Calculated properties

Tl₂WO₆ in Pbcn by r2SCAN+rVV10 → calculated density 9.81 g cm⁻³, signed distance to the hull of all other phases (positive above) 24 meV/atom, energy of cohesion 4.85 eV atom⁻¹
Sr₇Ta₄V₂O₂₁ in R32 by DFT (r2SCAN) (remark: the magnetic order is undecided) → total magnetic moment per atom 0.06 μB/atom
TiIBr in P3m1 by r2SCAN+D4 → heat of formation -1.14 eV atom⁻¹
Ta₂O₆(NO) in P4mm by r2SCAN+rVV10 → heat of formation -1.98 eV atom⁻¹
BaSr₃Bi₂Fe₂O₁₂ in P1 by r2SCAN+U → mean atomic volume 13.5 Å3/atom
VPdZn₆ in P4/mmm by DFT-PBEsol → maximum local moment m_max 1.45 μ_B, net magnetization 0.00 T, magnitude of the spin polarization at the Fermi level 0.00 %, ferromagnetic stabilization energy relative to the lowest competing magnetic order -45 meV per magnetic atom
KAg₂F₆ in P4/m by DFT (r2SCAN) → mean atomic volume 16.7 Å3/atom
PdTa₂O₇ in Pnma by r2SCAN+rVV10 → heat of formation -2.31 eV atom⁻¹